First-principles data

r²SCAN gives AlMoSi [Fdd2, No. 43] an average Bader volume per Mo atom of 19.0 Å^3, an average Bader volume per Al atom of 6.5 Å^3 and an average Bader volume per Si atom of 17.1 Å^3.
r²SCAN gives CoMnCrGe [F-43m, No. 216] a magnetization of 0.48 T and a spin polarisation P(E<sub>F</sub>) of 98 %.
r²SCAN predicts that Ta2CrFe [#123] has an elastic stiffness C11 of 343 GPa, an elastic stiffness C12 of 196 GPa, an elastic stiffness C13 of 143 GPa, an elastic stiffness C33 of 400 GPa, an elastic stiffness C44 of 71.9 GPa and an elastic stiffness C66 of 149 GPa.
r²SCAN predicts that PaS<sub>2</sub>O<sub>8</sub>Cl [P-3m1, No. 164] has a r2SCAN-calculated gap in the absence of spin-orbit effects of 2.05 eV.